Formula; Space group; System; Theory; Remark; Surface energy [J/m2]
AlIn2Ga3As6; P31m; (10-10) surface, 18.4 Å film; RPBE; doubtful: it includes the strain energy of another functional's geometry; 0.4
ordered Sb2Se0.5Te2.5 (010); Cm; t_film = 4.2 Å; PBE+D3(BJ); doubtful: it includes the strain energy of another functional's geometry; 0.4